According to ωB97X-D3(BJ), gaseous SiMe(CF3)⁺ (doublet, cation of: methyl(trifluoromethyl)silicon) has a zero-point vibrational energy of 1.353 eV. According to ωB97X-D3(BJ), gaseous RuHCl (name: chlorohydridoruthenium) (remark: a ground state's spin is unsure) has a zero-point vibrational energy of 0.155 eV. According to ωB97X-D3(BJ), gaseous SCl⁺ (triplet, cation of: sulfur monochloride) has a zero-point vibrational energy of 0.045 eV and a harmonic vibrational frequency of 734 cm^-1. According to ωB97X-D3(BJ), gaseous ZrCl2(OMe)2⁺ (doublet, cation of: dichlorodimethoxozirconium) has a zero-point vibrational energy of 2.250 eV. According to ωB97X-D3(BJ), gaseous MoOS⁺ (doublet, cation of: oxosulfidomolybdenum) has a zero-point vibrational energy of 0.124 eV. According to ωB97X-D3(BJ), gaseous Sn(NH2)3⁻ (singlet, anion of: triamidotin) has a zero-point vibrational energy of 2.018 eV. At the ωB97X-D3(BJ) level, gaseous RuH2(CO)4⁺ (doublet, rearranged, cation of: tetracarbonyldihydridoruthenium) shows a zero-point vibrational energy of 1.322 eV. At the ωB97X-D3(BJ) level, gaseous Mo(MeCp)(CO)2⁻ (singlet, anion of: dicarbonyl(methylcyclopentadienyl)molybdenum) shows a zero-point vibrational energy of 3.534 eV. According to ωB97X-D3(BJ), gaseous GaH3(C2H4)⁺ (doublet, rearranged, cation of: (ethylene)trihydridogallium) has a zero-point vibrational energy of 2.072 eV. According to ωB97X-D3(BJ), gaseous Ga(OAc)⁻ (doublet, anion of: (acetato)gallium) (remark: more diffuse functions might bind the anion more; the ion is at best metastable) has a zero-point vibrational energy of 1.364 eV, a harmonic wavenumber of the lowest-frequency vibration of 28 cm^-1 and a highest harmonic frequency of 3162 cm^-1. At the ωB97X-D3(BJ) level, gaseous WO2S⁺ (doublet, cation of: dioxosulfidotungsten) shows a zero-point vibrational energy of 0.210 eV. According to ωB97X-D3(BJ), gaseous ScH(vinyl)2⁺ (doublet, rearranged, cation of: hydridodivinylscandium) has a zero-point vibrational energy of 2.504 eV. At the ωB97X-D3(BJ) level, gaseous Ru(EtCp)(dmpd)⁺ (doublet, cation of: (2,4-dimethylpentadienyl)(ethylcyclopentadienyl)ruthenium (DER)) shows a zero-point vibrational energy of 8.316 eV. At the ωB97X-D3(BJ) level, gaseous SF2Br (name: bromodifluorosulfur) shows a zero-point vibrational energy of 0.152 eV. According to ωB97X-D3(BJ), gaseous Ga(MeCp)Me (name: methyl(methylcyclopentadienyl)gallium) has a zero-point vibrational energy of 3.990 eV. According to ωB97X-D3(BJ), gaseous SnBr2I⁺ (singlet, cation of: dibromoiodotin) has a zero-point vibrational energy of 0.068 eV.